- platinum(IV) selenide (PtSe2) [R-3m], 2D sheet, 5L: HSE12s EA 4.68 eV
- GaNi3Te2, Sn_Ga in a sheet, Sn doping level: 25%: HSE12s DOS within ~0.4 eV of EF 0.408 states/eV per atom